MnIr3O8 (R-3m), +2% uniaxial strain along [11-20], other dimensions held by rev-vdW-DF2+SOC -> mean density of states in a window of roughly ±0.4 eV centred on E_F 0.587 states/eV per atom, maximum atom-resolved spin moment 2.853 μ_B, magnitude of the largest atomic orbital magnetic moment 0.050 μ_B
Co3FeIn4Ti8 (P1, triclinic), at 8 GPa by HSE06 -> mean density of states in a window of roughly ±0.4 eV centred on E_F 0.468 states/eV per atom
Pd2CuSn (Pmmm), at 4 GPa by optPBE-vdW -> mean density of states in a window of roughly ±0.4 eV centred on E_F 0.476 states/eV per atom, enthalpy relative to the P4/mmm phase 26.43 meV atom⁻¹
V2Sn3Se10 (P-3m1) by r2SCAN -> mean density of states in a window of roughly ±0.4 eV centred on E_F 0.371 states/eV per atom, DOS spin polarization near E_F 70.69 %, maximum atom-resolved spin moment 1.560 μ_B
C18H12AuS12 (P-1, triclinic) by SOGGA -> mean density of states in a window of roughly ±0.4 eV centred on E_F 0.126 states/eV per atom
Si7Sn9 (P3m1, trigonal), +1.5% biaxial strain in the (0001) plane, other dimensions held by TASK -> mean density of states in a window of roughly ±0.4 eV centred on E_F 0.092 states/eV per atom
GeIn2Sn5Ti4 (Cm, monoclinic) by AM05 -> mean density of states in a window of roughly ±0.4 eV centred on E_F 0.499 states/eV per atom
CoSiTa (P4_2/mmc, tetragonal) by LDA -> mean density of states in a window of roughly ±0.4 eV centred on E_F 0.673 states/eV per atom